4H-SiC, C self-interstitial complexed with a C antisite on the Si site (C_i–C_Si), 4H polytype, charge -1, spin 1/2, on the quasi-cubic site of Si, about Cs symmetry, nucleus: C with 1 C at 1.51 Å and 3 Si at 1.83 to 1.94 Å, 1.51 Å from the atom with the most spin
functional: r2SCAN on HSE06 geometries
Voronoi atomic spin population ρ: 0.019 electrons